Simulation summary

Y2ScAlO6 (space group C2/m)
functional: r²SCAN+D3(BJ)-ATM
remark: doubtful: the cell and its end members may not have kept one structure
ΔE_mix vs. Imma YScO3 and Imma YAlO3: 16.75 meV atom⁻¹